Simulation summary

La$_{2}$MgMnO$_{6}$ (lanthanum magnesium manganese oxide) (space group R$\bar{3}$), at 300 K by r²SCAN+U -> median free path (heat carriers) 3.2 nm, median speed (heat carriers) 2.4 km/s, median lifetime (heat carriers) 1.9 ps
Mg$_{2}$IrIn intermetallic (space group I$\bar{4}$m2) by r²SCAN -> field gradient Vzz (Ir) -9.62 ×10²¹ V/m², field gradient's asymmetry (Ir) 0.00, quadrupole coupling size (Ir) 190 MHz, highest NQR line (Ir) 94.9 MHz
BaAuZn$_{2}$Al intermetallic (space group I4mm) by r²SCAN -> quadrupole coupling size (Au) 155 MHz, highest NQR line (Au) 77.4 MHz
beta-Ga2O3 (space group C2/m), Sn on Ga's site next to a vacancy of O by HSE -> binding energy (positive if they attract) (Sn_Ga(+1) + v_O(0) → Sn_Ga–v_O(+1)) 0.47 eV
BaSbO$_{2}$Cl (space group Cmcm), Sn$_{\mathrm{Sb}}$ defect, in the growth that favours it most by r²SCAN with HSE06 band edges -> formation energy with Fermi level at valence band top (charge +1) 0.23 eV, formation energy with Fermi level at valence band top (charge 0) 1.06 eV
TiCoIrGa intermetallic (space group F$\bar{4}$3m) by r²SCAN with spin–orbit coupling -> orbital moments (spins along b, Co) 0.030 μB, orbital moments (spins along b, Ir) 0.021 μB, orbital moments (spins along [1 0 −1], Co) 0.031 μB, orbital moments (spins along [1 0 −1], Ir) 0.008 μB
AgTa$_{2}$Se$_{2}$S$_{4}$ (space group C2/m) by r²SCAN+rVV10 -> formation energy -0.77 eV per atom
Mn$_{2}$Co$_{2}$NiRhAl$_{2}$ (space group P$\bar{4}$m2) by r²SCAN with spin–orbit coupling -> orbital moments (spins along c, Mn) 0.017 μB, orbital moments (spins along a, Mn) 0.017 μB
Na$_{3}$Co(CO$_{3}$)$_{2}$Cl (space group Fd$\bar{3}$) by r²SCAN+U -> net magnetic moment 0.00 μB per atom
BaAg2Au2 (space group I4/mmm), 197Au Mössbauer spectrum by r²SCAN -> quadrupole splitting (Au) -3.02 mm/s, field gradient Vzz (Au) -28.4 ×10²¹ V/m², field gradient's asymmetry (Au) 0.00
Zr3Co8Ni (space group R3m) by r²SCAN with spin–orbit coupling -> magnetic anisotropy constant 0.15 MJ/m³, magnetic anisotropy energy 0.018 meV per magnetic atom, magnetic anisotropy field 0.48 T, magnetic hardness parameter 0.57, bound on the energy product 113 kJ/m³
ZnIn$_{2}$CrO$_{6}$ (zinc indium chromium oxide) (space group P1) by r²SCAN with spin–orbit coupling -> magnetic anisotropy constant 0.053 MJ/m³, magnetic anisotropy energy 0.037 meV per magnetic atom
Bi$_{2}$GeO$_{5}$ (space group Cmc2$_{1}$), Bi$_{\mathrm{Ge}}$ defect, in the growth that favours it most by r²SCAN with HSE06 band edges -> formation energy with Fermi level in mid gap 1.17 eV
Ba$_{2}$LaBiO$_{6}$ (barium lanthanum bismuth oxide) (space group C2/m), Y$_{\mathrm{Ba}}$ defect, in the growth that favours it most by r²SCAN with HSE06 band edges -> formation energy with Fermi level in mid gap 1.52 eV
Li$_{7}$NbO$_{6}$ (lithium niobium oxide) (space group R3), W$_{\mathrm{Nb}}$ defect, in the growth that favours it most by r²SCAN with HSE06 band edges (remark: The perfect crystal gains by a distortion that a defect or a carrier set off in another calculation, so it is probably unstable at 0 K, and these numbers are for the undistorted form) -> formation energy with Fermi level in mid gap -0.55 eV
ScTi$_{4}$S$_{8}$ (scandium titanium sulfide) (space group R$\bar{3}$m) by r²SCAN -> lowest plasmon 7.52 eV, width of hyperbolic range 0.24 eV
La2NiIrO6 (space group P21/c) by r²SCAN+U -> sizes of spin moments (with spin-orbit coupling, Ir) 0.08 μB, net spin moment (with spin-orbit coupling) 1.48 μB per formula unit
1L-antimonene/1L-TeO$_{2}$ by r²SCAN+rVV10 -> interface dipole 0.074 eV
In$_{3}$CrF$_{6}$ (indium chromium fluoride) (space group R$\bar{3}$) by r²SCAN+U -> rms displacement at 298 K (In, c) 0.235 Å, rms displacement at 298 K (In, perpendicular to c) 0.156 Å, rms displacement at 298 K (Cr, c) 0.143 Å, rms displacement at 298 K (Cr, perpendicular to c) 0.114 Å, rms displacement at 298 K (F, c) 0.190 Å, rms displacement at 298 K (F, perpendicular to c) 0.153 Å
Ga2BiAs (space group I-42d) by r²SCAN+rVV10 -> field gradient Vzz (Bi) -1.72 ×10²¹ V/m²
CaSnSe$_{2}$ (calcium tin selenide) (space group P4/mmm) by r²SCAN+rVV10 -> field gradient Vzz (Sn) 0.63 ×10²¹ V/m², field gradient's asymmetry (Sn) 0.00
Cu$_{5}$AgAu$_{2}$ intermetallic (space group Pbam), Mössbauer hyperfine parameters of 197Au by r²SCAN -> quadrupole splitting (Au) 0.14 mm/s
Ca$_{2}$Ir$_{2}$In intermetallic (space group C2/c), Mössbauer hyperfine parameters of 193Ir by r²SCAN -> quadrupole splitting (Ir) -2.58 mm/s, field gradient Vzz (Ir) -16.0 ×10²¹ V/m², field gradient's asymmetry (Ir) 0.52
PdSe$_{2}$ (001) (Pbca) on top of SiGe (110) (F$\bar{4}$3m) by r²SCAN+rVV10 -> interface dipole 0.25 eV